Calculated properties

According to DFT-r2SCAN, an O atom (bonded to 2 In and 2 Ga; 2.41 Å from the defect) at interstitial H (charge -1; as a hydroxyl; nearest metals Zn at 2.3 Å, Ga at 2.3 Å, In at 2.6 Å, Ga at 2.7 Å and Ga at 3.2 Å) in amorphous InGaZnO4 (remark: such values missed their lab check; a learned potential made the glass; it may ionize in a larger cell; metals trap two of the electrons, and in HSE06 such forms are almost never as stable as charge +1; includes a lasting rearrangement of the glass) has a ¹⁷O NMR quadrupolar coupling parameter C_Q of -2.62 MHz and an electric field gradient asymmetry parameter of 0.67.

According to DFT-r2SCAN, an O atom (bonded to 3 In and 1 Ga at 1.82 to 2.46 Å) in amorphous 10:1:1 indium-gallium-zinc oxide (defect-free, quenched sample 1) (remark: such values missed their lab check; a learned potential made the glass) has a ¹⁷O NMR quadrupolar coupling parameter C_Q of 3.44 MHz and an electric field gradient asymmetry parameter of 0.57.